Simulation summary

PdIrHfSc (1 1 0) surface [F-43m], 9.2 Å film by MVS => WF 3.94 eV
Cu4Ag3 (1 0 0) surface [I4/mmm], 7.1 Å film by HSE (remark: doubtful: it includes the strain energy of another functional's geometry) => γ_surf 1.12 J/m^2